formula; case; theory; remark; result
SiF/Mo(111) adsorption system; -; rev-vdW-DF2; some starts fell apart, so it may be short-lived; "net charge of the adsorbed species by Bader analysis -0.50 e; change in work function due to adsorption of one adsorbate per 1.2 nm² 0.38 eV; largest harmonic frequency of the adsorbed species 753 cm-1"
(2,4-dimethylpentadienyl)(ethylcyclopentadienyl)ruthenium adsorbed on bare RuAl(110); coverage 1.00 per nm², intact; r²SCAN+rVV10; partly dissociated, with a bond stretched by over 18%; "net charge of the adsorbed species by Bader partitioning -1.45 e; ΔWF on adsorption -1.41 eV"
adsorbed SiH2Cl on a NiSi(111) surface terminated by nickel and silicon and already carrying 1.9 acetylacetonate ligands per square nanometer; 1.54 nm² cell, acac: acetylacetonate; rev-vdW-DF2; -; "net charge of the adsorbed species by Bader analysis -0.31 e; adsorption-induced work function shift Δφ 0.05 eV; largest harmonic frequency of the adsorbed species 2134 cm-1"
TiHN adsorbed on N/Ti-terminated TiN(100); -; rev-vdW-DF2; -; "net charge of the adsorbed species by Bader analysis -0.33 e; change in work function due to adsorption of one adsorbate per 1.07 nm² 0.23 eV; largest harmonic frequency of the adsorbed species 1347 cm-1"